Computed values

DFT-r2SCAN gives Ba2N2Cl (C2/c) a mean separation ⟨d⟩ between barium and its 5 closest neighbors of 2.809 Å.

DFT-HSE06 predicts that Ba3 Cd2 Sb4 Sr1 (No. 8) has a mean separation ⟨d⟩ between barium and its 5 closest neighbors of 3.503 Å and a mean separation ⟨d⟩ between strontium and its 5 closest neighbors of 3.393 Å.

DFT-r2SCAN gives Ba2 La1 Nb1 O6 (No. 12) a mean separation ⟨d⟩ between barium and its 5 closest neighbors of 2.781 Å.